Computed values

r²SCAN run on Co21Sn2B6 in Fm-3m finished: highest phonon frequency = 566 cm-1, widest phonon gap = 111 cm-1